We ran SevenNet-0 (machine-learned potential) on Sr2LaSnO in P4/mmm (remark: without LO-TO splitting) and found that its highest optical phonon frequency at Γ is 236 1/cm. When CdGeTe₂ in P4/mmm, #123 is calculated with PBEsol, the cell volume per atom is 26.3 Å³/atom. We ran PBEsol on PbCuPd₂ in Pmmn, #59 and found that its cell volume per atom is 15.9 Å³/atom. When CuAuY₂ in Pmc2₁, #26 is calculated with PBEsol, the heat of formation is -0.57 eV/atom.